Simulation summary

Sr$_2$TeS (space group R$\bar{3}$m) was studied in TDDFT on the F centre (PBE0, in an embedded cluster), where its TDDFT ⟨E$_{abs}$⟩ of the F center equals 2.17 eV, its F-centre excitation energy (lowest band component, TD-DFT) equals 1.80 eV and its energy splitting ΔE of the F center's optical absorption band in TDDFT equals 0.55 eV.
zinc-blende beryllium monosulfide was studied in TDDFT on the F centre (PBE0, in an embedded cluster), where its TDDFT ⟨E$_{abs}$⟩ of the F center equals 3.03 eV, its F-centre excitation energy (lowest band component, TD-DFT) equals 3.03 eV and its energy splitting ΔE of the F center's optical absorption band in TDDFT equals 0.00 eV.
KLiS (space group P4/nmm) was studied in TDDFT on the F centre (PBE0, in an embedded cluster), where its TDDFT ⟨E$_{abs}$⟩ of the F center equals 2.80 eV, its F-centre excitation energy (lowest band component, TD-DFT) equals 2.619 eV and its energy splitting ΔE of the F center's optical absorption band in TDDFT equals 0.27 eV.
Ca2MgO3 (space group P-3m1) was studied in TDDFT on the F centre (PBE0, in an embedded cluster), where its TDDFT ⟨E$_{abs}$⟩ of the F center equals 3.86 eV, its F-centre excitation energy (lowest band component, TD-DFT) equals 3.64 eV and its energy splitting ΔE of the F center's optical absorption band in TDDFT equals 0.33 eV.